Computed values

Calculations on the neutral point defect Cu_i in Nb2AsP (Imm2, no. 44) (36-atom supercell, referenced to the pure elements) with r2SCAN meta-GGA yield an E_form of 1.70 eV. With DFT (PBE), we obtain for the neutral point defect H_i in lithium fluoride (LiF) (I4/mmm, no. 139) (in-plane strain: +0.5% biaxial, plane: (001), cell size: 32 atoms, μ_F at the F-rich limit) an E_form of 3.62 eV. With PET-OMat-S (machine-learned potential), we obtain for a neutral Cd-on-Te antisite in Cd2Zn2Se2TeS (P3m1) (32-atom cell, from the pure elements) an E_form of 2.83 eV. With SevenNet-0 (machine-learned potential), we obtain for the neutral point defect Sn_Si (site 2 of 3) in SiSn (Imm2, no. 44) (Sn-rich limit, 30-atom supercell) an E_form of 0.37 eV. Calculations on the neutral point defect Bi_Sb (site 3 of 3) in BiSb3SeTe5 (Cm, no. 8) (30-atom supercell, referenced to the pure elements) with SevenNet-0+D3(BJ) (machine-learned potential) yield an E_form of -0.30 eV. Calculations on the neutral point defect V_Al in ScIn2AlO6 (R3, no. 146) (40-atom supercell, referenced to the pure elements) with DFT (PBEsol) yield an E_form of 12.94 eV. With DFT (PBEsol), we obtain for the neutral point defect Vac_Ta (12-fold site) in Ta3V3B4 (P2/m, no. 10) (30-atom supercell, referenced to the pure elements) an E_form of 3.58 eV. With PET-OMat-S (machine-learned potential), we obtain for the neutral point defect Sb_Al in In2AlSbAs2 (P3m1, no. 156) (24-atom supercell, referenced to the pure elements) an E_form of 1.43 eV. Calculations on the neutral point defect V_Ga (site 2 of 4) in Ga6SbBi5 (Pmm2, no. 25) (24-atom supercell, referenced to the pure elements) with DFT (PBEsol) yield an E_form of 1.25 eV. Calculations on the neutral point defect Sb_Ga (next to 4 As) in Ga2AsSb (R3m, no. 160) (32-atom supercell, referenced to the pure elements) with PET-OMat-S (machine-learned potential) yield an E_form of 1.62 eV. With DFT (PBEsol), we obtain for the neutral point defect Ti_Mo in TiMo (Cmmm, no. 65) (Ti-rich limit, 32-atom supercell) an E_form of -0.02 eV. With r2SCAN meta-GGA, we obtain for the neutral point defect V_S (site 1 of 2) in Mg2SnS3 (Immm, no. 71) (30-atom supercell, referenced to the pure elements) an E_form of 3.10 eV. With DFT (PBE), we obtain for the neutral point defect V_Ti (site 2 of 2) in Ti3WC2 (Ima2, no. 46) (24-atom supercell, referenced to the pure elements) an E_form of 3.92 eV. With PET-OMat-S (machine-learned potential), we obtain for a neutral Se vacancy (next to 3 Ti) in TiPtSe4 (P-3m1) (24-atom cell, from the pure elements) (remark: doubtful: it includes the strain energy of another functional's geometry) an E_form of 2.12 eV. Calculations on the neutral point defect Mg_Rh in MgZnRh4O8 (F-43m, no. 216) (28-atom supercell, referenced to the pure elements) with SevenNet-0 (machine-learned potential) yield an E_form of -4.62 eV. Calculations on the neutral point defect V_Ga (site 6 of 6) in Ga6P5As (Cm, no. 8) (36-atom supercell, referenced to the pure elements) with SevenNet-0 (machine-learned potential) yield an E_form of 1.67 eV. With DFT (PBEsol), we obtain for the neutral point defect V_B (site 2 of 2) in InGaB2N4 (I-4, no. 82) (32-atom supercell, referenced to the pure elements) (remark: doubtful) an E_form of 7.88 eV. With r2SCAN meta-GGA, we obtain for the neutral point defect Ti_Zr in ZrTiN2O (Cc, no. 9) (30-atom supercell, referenced to the pure elements) (remark: doubtful: it includes the strain energy of another functional's geometry) an E_form of 1.14 eV. With DFT (PBEsol), we obtain for a neutral Pd vacancy (site 2 of 2) in Pd3Cu (I4/mmm) (32-atom cell, Cu-rich) an E_form of 1.33 eV. Calculations on a neutral In-on-Sb antisite (site 3 of 5) in In4Al4As3Sb5 (Cm) (48-atom cell, from the pure elements) with r2SCAN+D4 (remark: doubtful: it includes the strain energy of another functional's geometry) yield an E_form of 2.44 eV. Calculations on the neutral point defect V_N in willemite-II silicon nitride (N-rich limit, 28-atom supercell) with r2SCAN+D4 (remark: doubtful: it includes the strain energy of another functional's geometry) yield an E_form of 6.15 eV. Calculations on a neutral Sn vacancy in TaSnSe4 (P-3m1) (24-atom cell, from the pure elements) with PET-OMAD-S (machine-learned potential) (remark: doubtful: it includes the strain energy of another functional's geometry) yield an E_form of 3.83 eV. Calculations on the neutral point defect V_Mo (site 1 of 2) in molybdenum mononitride (MoN) (P63/mmc, no. 194) (Mo-rich limit, 32-atom supercell) with PET-OMat-S (machine-learned potential) yield an E_form of 0.70 eV. Calculations on the neutral point defect Ge_Ti in Mg2TiGeO6 (R3, no. 146) (40-atom supercell, referenced to the pure elements) with DFT (PBE) (remark: doubtful: it includes the strain energy of another functional's geometry) yield an E_form of 4.00 eV.